Rh2FeAl (space group P4/mmm); DFT-r2SCAN; ΔEf -0.70 eV/atom